Calculated properties

With RPBE-D3//r2SCAN+rVV10, we obtain for Si(OEt)4 adsorbed on Si0.5Ge0.5(100)-(2×1), with one H on each dimer atom (non-dissociative adsorption, θ = 0.82 nm⁻²) (remark: not checked against measurements; one random arrangement of the alloy) an energy of adsorption, negative when adsorption is favorable of -0.55 eV.
With r2SCAN+rVV10, we obtain for O/m-HfO<sub>2</sub>(001) (bare surface) (coverage of 0.95 nm⁻²) (remark: not checked against measurements; the surface is metastable, as it has a lower form) an energy of adsorption, negative when adsorption is favorable of -3.00 eV and an adsorption energy referenced to half a gas-phase O<sub>2</sub> molecule of -0.17 eV.
Calculations on CF4 adsorbed on amorphous InGaZnO4 with 6.9 OH per nm² (coverage 0.86 per nm², intact) with r2SCAN+rVV10 (remark: not checked against measurements; one small patch, and a learned potential made the glass; the surface is metastable, as it has a lower form) yield an energy of adsorption, negative when adsorption is favorable of -0.35 eV.
Calculations on HCOOH on a TiN(111) slab whose next N layer is fully exchanged for O (non-dissociative adsorption, θ = 1.08 nm⁻²) with vdW-DF2 (remark: not checked against measurements; an idealized termination; at best metastable, as a reacted form is lower in r2SCAN+rVV10; a bond of the surface opens) yield an energy of adsorption, negative when adsorption is favorable of -1.12 eV.
Calculations on NH3 adsorbed on hydroxylated bixbyite In2O3(111), with 3.4 bridging OH per nm² (coverage 0.56 per nm², intact) with rev-vdW-DF2//r2SCAN+rVV10 (remark: not checked against measurements) yield an energy of adsorption, negative when adsorption is favorable of -0.99 eV.
Calculations on BH<sub>3</sub> adsorbed on the (0001) face of ruthenium with an existing adlayer of 2.5 acac/nm² (1.59 nm² cell, acac: acetylacetonate) with rev-vdW-DF2 (remark: this method missed its lab check on clean surfaces) yield an E<sub>ad</sub> (negative = bound) of -2.93 eV.
Calculations on tricarbonyl(1,3-cyclohexadiene)ruthenium adsorbed on bare Cu2O(111) (non-dissociative adsorption, θ = 0.81 nm⁻²) with r2SCAN+rVV10 (remark: not checked against measurements; a bond of the surface opens) yield an energy of adsorption, negative when adsorption is favorable of -1.74 eV.
With RPBE-D3//r2SCAN+rVV10, we obtain for Si2H6 adsorbed on fluorinated α-Al2O3(0001), with 15.3 bridging F per nm² (coverage 0.73 per nm², intact) (remark: not checked against measurements) an energy of adsorption, negative when adsorption is favorable of -0.25 eV.
Calculations on 3-hexyne adsorbed on dried amorphous SiO2, with strained, exposed Si and 1.4 free OH per nm² (non-dissociative adsorption, θ = 0.69 nm⁻²) with rev-vdW-DF2//r2SCAN+rVV10 (remark: the same calculation in r2SCAN+rVV10 missed its lab check; one small patch, and a learned potential made the glass; the surface is metastable, as it has a lower form; at best metastable, as a reacted form is lower in r2SCAN+rVV10) yield an energy of adsorption, negative when adsorption is favorable of -0.79 eV.
With RPBE//rev-vdW-DF2, we obtain for HF adsorbed on Pt(111) (remark: the same calculation in rev-vdW-DF2 missed its lab check) an E<sub>ad</sub> (negative = bound) of -0.03 eV.
With rev-vdW-DF2, we obtain for Ir(111) slab with adsorbed atomic F (remark: this method missed its lab check) an E<sub>ad</sub> (negative = bound) of -3.64 eV and a reaction energy of formation from gaseous HF and gaseous H<sub>2</sub> of 0.25 eV.
With rev-vdW-DF2//r2SCAN+rVV10, we obtain for SiH<sub>2</sub>Cl<sub>2</sub> adsorbed on the hydroxylated (010) surface of β-Ga<sub>2</sub>O<sub>3</sub> bearing 5.8 terminal OH/nm² and 5.8 bridging OH/nm² (non-dissociative adsorption, θ = 0.73 nm⁻²) (remark: not checked against measurements; at best metastable, as a reacted form is lower in r2SCAN+rVV10; a bond of the surface opens) an energy of adsorption, negative when adsorption is favorable of -0.72 eV.
Calculations on C2H2 adsorbed on Si-terminated tetragonal WSi2(112) with r2SCAN+rVV10//rev-vdW-DF2 (remark: the same calculation in rev-vdW-DF2 missed its lab check) yield an E<sub>ad</sub> (negative = bound) of -2.56 eV and a reaction energy of formation from gaseous CH<sub>4</sub> and gaseous H<sub>2</sub> of 2.35 eV.
With rev-vdW-DF2, we obtain for Hf(NEtMe)4 adsorbed on bare CoSi2(111), ending in a Si-Co-Si trilayer (non-dissociative adsorption, θ = 0.91 nm⁻²) (remark: not checked against measurements) an energy of adsorption, negative when adsorption is favorable of -3.08 eV.
Calculations on CO adsorbed on Co/Si-terminated CoSi(100) precovered with 3.8 CO per nm² (surface cell area 1.56 nm²) with optB88-vdW//rev-vdW-DF2 (remark: the same calculation in rev-vdW-DF2 missed its lab check on clean surfaces) yield an E<sub>ad</sub> (negative = bound) of -2.05 eV.
Calculations on ClF3 adsorbed on Ge(100)-(2×1), with one Cl on each dimer atom (coverage 0.78 per nm², intact) with rev-vdW-DF2//r2SCAN+rVV10 (remark: not checked against measurements; at best metastable, as a reacted form is lower in r2SCAN+rVV10) yield an energy of adsorption, negative when adsorption is favorable of -0.47 eV.